Crystal, Space group, System, lab value, Functional, Result
rhombohedral CoFe2V3O8, R-3m, -, -, r2SCAN, mass density 5.13 g/cm^3; energy above the lowest-energy combination of other phases 21 meV atom⁻¹; energy of cohesion 5.74 eV/atom; total density of states (TDOS) at EF 0.14 per eV per atom
trigonal MgCl2 (magnesium dichloride), P-3m1, -, "MgCl2 (R-3m): cohesive energy 3.54 eV per atom (heats of formation); MgCl2 (chloromagnesite, R-3m): density 2.325 g/cm³", PBE, mass density 1.99 g/cm^3; energy above the lowest-energy combination of other phases -1907 meV atom⁻¹; energy of cohesion 3.36 eV/atom
cubic Ta7Ni, Pm-3, -, -, PBE, mass density 15.58 g/cm^3; energy above the lowest-energy combination of other phases 92 meV atom⁻¹; energy of cohesion 7.71 eV/atom; total density of states (TDOS) at EF 1.43 per eV per atom
cubic Nd2MgSiO6, Fm-3m, non-spin-polarized, -, PBE, mass density 6.66 g/cm^3
monoclinic RbNaCu6S4, Cm, -, -, r2SCAN, mass density 4.90 g/cm^3; energy above the lowest-energy combination of other phases 37 meV atom⁻¹; energy of cohesion 3.62 eV/atom
tetragonal KTaVCl7, P42/mmc, -, -, r²SCAN+rVV10, mass density 3.64 g/cm^3; energy above the lowest-energy combination of other phases 67 meV atom⁻¹; energy of cohesion 4.11 eV/atom
Li3TiV2O6, C2/m, -, -, r²SCAN+U, mass density 4.08 g/cm^3; energy above the lowest-energy combination of other phases 9 meV atom⁻¹
tetragonal CaPb2Br2F4, P4mm, -, -, r²SCAN+rVV10, mass density 5.04 g/cm^3; energy of cohesion 4.15 eV/atom
Fe2SnS4, Cmmm, -, "Fe2SnS4 (distorted inverse spinel, I41/a): density 4.32 g/cm³ (single crystal, X-ray density, X-ray diffraction)", r2SCAN, mass density 4.08 g/cm^3; energy above the lowest-energy combination of other phases 47 meV atom⁻¹; energy of cohesion 3.97 eV/atom; total density of states (TDOS) at EF 0.20 per eV per atom
triclinic Cu2MgO4, P-1, -, -, LDA, mass density 4.78 g/cm^3; total density of states (TDOS) at EF 0.17 per eV per atom
orthorhombic Na2AuSb, Cmcm, -, -, r2SCAN, mass density 5.90 g/cm^3; energy above the lowest-energy combination of other phases -51 meV atom⁻¹; energy of cohesion 2.58 eV/atom
trigonal Ba2LaFe3O9, P-3m1, -, -, r2SCAN, mass density 6.62 g/cm^3; energy above the lowest-energy combination of other phases 22 meV atom⁻¹; energy of cohesion 5.59 eV/atom